{"compound": "cubic diamond (carbon)", "system": "Al at a substitutional site paired with N at a substitutional site (Al_C–N_C), charge +1, spin 1/2, about Cs symmetry, nucleus: C with 4 C at 1.52 to 1.55 Å, 2.36 Å from the atom with the most spin, mean of 2 alike, the lower in isotropic coupling's size of 2 such", "method": "DD-PBE0 on HSE06 geometries", "remark": "probably depends on the cell's size", "isotropic ¹³C hyperfine coupling a [MHz]": 6.34, "axial ¹³C hyperfine coupling b (A∥ = a + 2b) [MHz]": 3.12, "net spin on the atom (in its Voronoi cell) [electrons]": 0.021}
{"compound": "α-tellurium dioxide", "system": "Mn on the Te site (Mn_Te)", "method": "HSE06 hybrid DFT", "remark": "a charge may not be stable; this method missed its lab check", "highest stable charge [e]": 3}
{"compound": "amorphous GaZnO_x (Ga/Zn = 1/1)", "system": "O atom (neighbours Ga at 1.81 Å (which has 4 O), Zn at 1.89 Å (4 O), Zn at 1.90 Å (4 O)), defect-free, melt-quenched sample 3, broadened by 1 eV, energy scale aligned to the experimental peak of ZnO", "method": "r²SCAN with half a core hole", "remark": "not checked against measurements; a learned potential made the glass", "peak cross-section of the O K-edge absorption (1st of 2 peaks) [Mb]": 1.27, "peak cross-section of the O K-edge absorption (2nd of 2 peaks) [Mb]": 0.95}
{"compound": "oxygen vacancy near the GeO2/Ge(001) interface", "system": "5.1 Å into the amorphous GeO2 from interface 2, total charge 0, reaction: Ge-Ge + H2O → Ge-OH + H-Ge", "method": "RPBE", "remark": "one path at one site in one model; may include a change elsewhere in the stack; the top is that of the reactants' approach, before the bond breaks; not checked against measurements", "forward barrier [eV]": 0.42, "reverse barrier [eV]": 0.74}
{"compound": "diamond-cubic germanium", "space_group": "Fd-3m", "system": "C at a substitutional site paired with a F interstitial (C_Ge–F_i), C_2v-symmetric defect with net charge -1, using the measured cell parameters", "method": "r2SCAN meta-GGA", "remark": "the cell may be too small", "mean distance from C to 4 Ge neighbours (for the defect's C, 64-site cell, one k-point) [Å]": 2.114, "mean distance from F to 2 Ge neighbours (for the defect's F, 64-site cell, one k-point) [Å]": 2.145, "net spin moment [μB]": 0}
{"compound": "RhSi", "space_group": "Pnma", "system": "C trapped at a vacancy of Si, C next to 5 Rh", "method": "r2SCAN meta-GGA", "remark": "not checked against measurements", "binding energy of interstitial C to the vacancy (positive if they attract, without zero-point energy) [eV]": 2.06, "binding energy of interstitial C to the vacancy (positive if they attract, with zero-point energy) [eV]": 2.11}
{"compound": "zircon (ZrSiO4)", "system": "Y on the Zr site (Y_Zr), spin state with total moment 1 μB for defect charge 0 and 0 μB for defect charge -1", "method": "DD-r²SCAN", "remark": "such values missed their lab check", "relaxation energy (charge 0, from the geometry of charge -1) [eV]": 0.78, "Huang Rhys factor (charge 0, from the geometry of charge -1)": 18, "effective phonon energy (charge 0, along the 0/-1 configuration coordinate) [meV]": 34, "relaxation energy (charge -1, from the geometry of charge 0) [eV]": 1.71, "Huang Rhys factor (charge -1, from the geometry of charge 0)": 39, "effective phonon energy (charge -1, along the 0/-1 configuration coordinate) [meV]": 39}
{"compound": "beta-gallium oxide", "space_group": "C2/m", "system": "Hf on the Ga site paired with an O interstitial (Hf_Ga–O_i), charge -1, on the Ga site with 6 O at 1.94 to 2.07 Å, atom: Hf with 7 O at 2.04 to 2.31 Å, part of the defect", "method": "r²SCAN ΔSCF", "remark": "such values missed their lab check, which had only other elements; the frozen core may make Hf's shifts 10 to 20% too large", "core-level Hf 4f binding-energy shift (relative to Hf on Ga's site at charge +1) [eV]": -1.55, "initial-state part of the Hf 4f shift (relative to Hf on Ga's site at charge +1) [eV]": -1.47, "final-state (screening) part of the Hf 4f shift (relative to Hf on Ga's site at charge +1) [eV]": -0.08}
{"compound": "a-InGaZnO4 (6.9 OH/nm²)", "system": "band of the Ga-O stretch of OH bonded to Ga (mixed with the motion of the slab's own bonds; the higher in wavenumber of 2 such; one mode per cell) at the reacting site after the step O-H* + AlMe3 → O-AlMe2* + CH4, 1.2 nm² surface cell", "method": "rev-vdW-DF2", "remark": "one small patch, and a learned potential made the glass; the product may have lower forms", "mean length of the stretching bonds [Å]": 1.804}
{"compound": "NiSi (nickel monosilicide)", "space_group": "Pnma", "system": "F-O pair (F off-centre on a vacant Si site and O off-centre on a vacant Ni site), MnP type structure, 96-site supercell, 2.45 Å apart, on lattice sites 2.31 Å apart, sharing no host neighbours, F beside 3 Ni, O beside 2 Si", "method": "r2SCAN meta-GGA", "change in the relaxation volume on pairing [Å³]": 0.4, "largest displacement of a host atom [Å]": 0.17, "Bader charge of F [e]": -0.72, "shortest F-Ni distance [Å]": 1.98, "displacement of F off the lattice site [Å]": 0.70, "Bader charge of O [e]": -1.62}
{"compound": "single Fe adatom at a densely packed step edge of W(110)", "method": "RPBE", "energy at the step's foot relative to the terrace [eV]": -0.324}
{"compound": "ZrSi2 (zirconium disilicide)", "space_group": "Cmcm", "system": "Ni on the Zr site (Ni_Zr)", "method": "r2SCAN meta-GGA", "Bader charge of Ni [e]": -0.53, "magnetic moment of Ni [μB]": 0, "relaxation volume [Å³]": -4.3, "shortest Ni-Si distance [Å]": 2.26}